DFT results

GGA-PBEsol gives H_i^{×} in CaV2O6 (calcium metavanadate) [C2/m] (supercell of 27 atoms) (remark: doubtful) a maximum local spin moment of 0.720 μ_B. r²SCAN gives the NiAs-type titanium monosulphide (10-10) surface (13.8 Å thick film) a WF of 3.95 eV. HSE gives ZrO2 [Pca21] a calculated bandgap of 5.46 eV. Experimentally, ZrO2 (phase not stated) has a band gap of 5.8 eV (indirect). GGA-PBE predicts that rock salt zirconium(IV) carbide [Fm-3m] has an electronic DOS in a window of about ±0.4 eV centered on the Fermi energy of 0.159 states/eV per atom and a highest phonon frequency at q = 0 for the cell used in the calculation of 532.7 cm^-1. MACE-MPA-0 (machine-learned potential) gives NaLiNb2O6 [R3] a mean atomic volume of 12.0 Å³/atom. GFN1-xTB (tight binding) predicts that Si_Ge^{×} (site 1 of 3) in TaSi5Ge6 [P-4m2] (supercell of 24 atoms) has an electronic DOS in a window of about ±0.4 eV centered on the Fermi energy of 0.517 states/eV per atom. HSE06@PBE gives N_O (next to 2 Si and 1 Sn) in SnSi3O8 [Cmmm] (with 12.5% nitrogen) a calculated maximum gap around the Fermi energy of 3.016 eV, a calculated energy separation between the highest filled and lowest empty states of 2.180 eV, a net spin magnetization integrated over the cell of 1 μ_B and a maximum local spin moment of 0.269 μ_B. GGA-PBE predicts that rock salt yttrium(III) nitride [Fm-3m] has an a-axis length of 4.904 Å, a density ρ of 5.795 g/cm3, an average distance from each atom to its closest neighbor of 2.452 Å and an average distance from Y to its 6 nearest neighbors of 2.452 Å. In the lab, it shows a = 4.877 Å (NaCl type, 296 K) and a density of 5.87 g/cm³ (cubic). GGA-PBEsol gives the In2NAs (1 0 0) surface [Pmn21] (5.8 Å thick film) a calculated bandgap of 0.61 eV. GGA-PBEsol gives the MgAl (0 0 1) surface [Fd-3m] (10.6 Å thick film) an average distance from each atom to its closest neighbor of 2.859 Å, a film thickness measured between the outermost atomic centers of 8.584 Å and a shortest interatomic contact of 2.744 Å. DFT-LDA predicts that TiMoN2 [P-6m2] has an electronic DOS in a window of about ±0.4 eV centered on the Fermi energy of 0.339 states/eV per atom. vdW-DF2 predicts that the HfTiGe2 (0 1 0) surface [Amm2] (3.8 Å thick film) (remark: doubtful: it includes the strain energy of another functional's geometry) has a surface energy of 1.12 J/m2. HSE gives T-phase silver metaniobate a calculated bandgap of 2.02 eV. As measured, AgNbO3 (phase not stated) has a band gap of 2.9 eV. GGA-PBE predicts that PdPtS2 [P2/m] has a shortest interatomic contact of 2.325 Å. WC gives a (110) film of NaBi (about 12 Å thick ({100} on the underlying cubic axes)) (remark: doubtful) an electronic DOS in a window of about ±0.2 eV centered on the Fermi energy of 0.634 states/eV per atom. revPBE+D3(BJ) gives As_Se (next to 3 Al) in ZnAl2Se4 (zinc aluminum selenide) [Ama2] (with 12.5% arsenic) (remark: doubtful) a net spin magnetization integrated over the cell of 0.291 μ_B and a maximum local spin moment of 0.090 μ_B. GGA-PBE gives a (010) film of FeSb2 (iron diantimonide) (approx. thickness 10 Å, P instead of the outermost Sb) a WF of 4.63 eV. HSE gives the (010) surface of Ge2STe [Cm] (10.0 Å film) a calculated minimum direct energy gap of 0.998 eV. WC predicts that the (0001) surface of Cu3Sn [P63/mmc] (10.8 Å film) has an electronic DOS in a window of about ±0.2 eV centered on the Fermi energy of 0.396 states/eV per atom. SevenNet-0 (machine-learned potential) gives V_In^{×} in fcc indium metal (pure-element reservoirs, 27-atom supercell) an E_f of 0.13 eV. Measurements on In (I4/mmm) find a vacancy formation energy of 0.46 eV (positron lifetime). PET-OMAD-S (machine-learned potential) predicts that TaNbMoWAs8 [Cm] has a speed of sound (shear waves, polycrystal) of 2.936 km/s and an elastic Debye temperature θD of 376.4 K. DFT-LDA gives a sheet of Hf2VS3Te3 [Cm] (2 layers) (remark: doubtful) a calculated bandgap of 0.00 eV. GGA-PBEsol gives Ga2Al2As3Sb [R3m] a C44 of 33.15 GPa. GGA-PBE predicts that the phenacite-type trigermanium tetranitride (0001) surface (4.6 Å thick film) (remark: doubtful: it includes the strain energy of another functional's geometry) has a surface energy of 1.97 J/m2. optB88-vdW predicts that P_Se in TaWS2Se2 [P-6m2] (1 out of 8) (remark: doubtful: the cells may differ in a second way, such as a distortion that only some of them made, so their differences needn't come from the stated change) has an electronic DOS in a window of about ±0.4 eV centered on the Fermi energy of 0.443 states/eV per atom. PBE+D3(BJ) gives In_Mo in TiMoSe4 [P-6m2] (1 out of 4) an electronic DOS in a window of about ±0.4 eV centered on the Fermi energy of 0.607 states/eV per atom. GGA-PBE predicts that the AuGa2 (1 1 1) surface [Fm-3m] (10.7 Å thick film) has an average distance from each atom to its closest neighbor of 2.687 Å, a film thickness measured between the outermost atomic centers of 8.965 Å and a shortest interatomic contact of 2.672 Å. r²SCAN gives Sn2Ge2CSi7 [Cm] an electronic DOS in a window of about ±0.4 eV centered on the Fermi energy of 0.125 states/eV per atom. GGA-PBEsol predicts that the (001) surface of B20 NiSi [P213] (8.9 Å film) has a surface energy of 1.08 J/m2. r²SCAN predicts that C substituting for N (site 6 of 6) in InGaN2 [Cm] (1 in 18) has a substitution energy E_sub of 3.17 eV. MACE-MPA-0 (machine-learned potential) gives ZrSnHf2Si2O12 [C2] a highest phonon frequency at q = 0 for the cell used in the calculation of 954.2 cm^-1. PBE+D3(BJ) gives O_i^{×} in Bi2O2Se (bismuth oxyselenide) [I4/mmm] (supercell of 25 atoms) a calculated maximum gap around the Fermi energy of 0.366 eV and a calculated energy separation between the highest filled and lowest empty states of 0.366 eV.